Calculations on a surface Al atom (bonded to 7 Al, and to Cl of the adsorbate; 0.3 Å above the adsorbate-free surface's top heavy atom) beside intact adsorbed WCl5 on bare Al(111) surface (at a coverage of 0.91/nm²) with RPBE ΔSCF on r2SCAN+rVV10 geometries (remark: its lab check passed, but had no case like this; may be in another magnetic state) yield an Al 2p3/2 binding energy (referenced to the Fermi level, calibrated to one measured line) of 72.95 eV and an Al 2p3/2 binding energy shift relative to the substrate peak of 0.30 eV.